Computed values

harmonic transition-state theory on r2SCAN+rVV10//rev-vdW-DF2 gives the reaction CH3OH* → CH3O* + H* on Mo(110) precovered with 12.5 CO per nm² (1.12 nm² cell) (remark: the same calculation in rev-vdW-DF2 missed its lab check on clean surfaces' barriers; any barrier to entering the layer is left out) a log10 of the reactive sticking coefficient at 300 °C, neglecting site blocking by the layer of -0.8. r²SCAN gives the C–C interstitial–interstitial complex in cobalt metal [Fm-3m, No. 225] (supercell: 108 sites, separation: 4.33 Å, shared host neighbors: none, Co neighbors of each C: 6) an atomic magnetic moment of carbon of 0.14 μ_B. LAK on r2SCAN geometries predicts that an O atom (bonded to 1 In, 1 Ga and 1 Zn; 2.95 Å from the defect) at interstitial H (charge -1; as a hydroxyl; nearest metals Zn at 2.5 Å, Ga at 2.5 Å, Ga at 2.6 Å, Zn at 2.9 Å and Ga at 3.1 Å) in amorphous 1:2:1 indium-gallium-zinc oxide (remark: such values missed their lab check; a learned potential made the glass; it may ionize in a larger cell; metals trap two of the electrons, and in HSE06 such forms are almost never as stable as charge +1; includes a lasting rearrangement of the glass) has an oxygen-17 quadrupolar coupling C_Q of -5.19 MHz. r²SCAN predicts that a Ga atom (bonded to 4 O; 3.79 Å from the defect) at an O vacancy with one H 4.0 Å away (charge -1; as H on metal; the missing O was bonded to 1 Ga and 2 Zn; the metals nearest to the vacant site are Zn at 1.4 Å, Zn at 1.7 Å, Ga at 2.1 Å, Ga at 3.1 Å and Zn at 3.2 Å) in amorphous ternary oxide containing gallium and zinc in a mole ratio of 1 to 2 (remark: not checked against measurements; a learned potential made the glass; metals trap two of the electrons, and in HSE06 such forms are almost never as stable as charge +1; without the cell's charged background, about 0.2 eV higher per unit of positive charge; with the core hole its sign may differ) has a Ga 1s XPS binding energy shift (initial-state approximation) referenced to the mean of all Ga sites in the defect-free film of -0.20 eV and a change in the atom's initial-state Ga 1s binding energy on introducing the defect of 0.07 eV.